DFT results

Si0.5Ge0.5(100)(2×1) at 1 ML H coverage (one H on each dimer atom), reaction Ge-H* + SiH2Cl2 → Ge-Cl* + SiH3Cl, 1.22 nm² cell / r2SCAN+rVV10 (remark: one random arrangement of the alloy) / Ge–Cl bond length of the newly formed bond in the product: 2.19 Å
Ge(100)-2×1 with the dangling bond of every dimer atom saturated by one H, etch step (*Ge)2(*GeH)GeF + HCl(g) → (*Ge)(*GeH)GeClF + *GeH (HCl breaking the Ge-Ge back bond), 1.28 nm² cell / r2SCAN+rVV10 / new Ge-Cl bond length in the product: 2.18 Å / new Ge-H bond length in the product: 1.54 Å